DFT results

Task: estimate the DFT (r2SCAN) result for a (001) slab of Ba2IrO4 (I4/mmm) (19.6 Å thick).
Answer: work function Φ 2.0 eV

Q: What does DFT-PBE give for a (11-20) slab of GeMg2Se3 (P-3m1) (7.9 Å thick)?
A: The conduction band minimum below the vacuum level is 3.6 eV.

Q: What does SevenNet-0 (machine-learned potential) give for Ag2CuSn (Pmn2_1)?
A: The VRH shear modulus G is 11.98 GPa and the E_VRH is 34.36 GPa.

Experiment gives Bi2Te3 (R-3m) an electron mass of 0.58 m_e (tetradymite, density-of-states).
Q: What does DFT (LDA) give for rhombohedral Bi2Te3 (R-3m)?
A: The effective mass of electrons is 0.09 m₀.